Computed values

Al [Fm-3m], (110) surface, ending in half a plane of Al over Al / r²SCAN / azimuthally averaged tensile surface stress: 1.0 N/m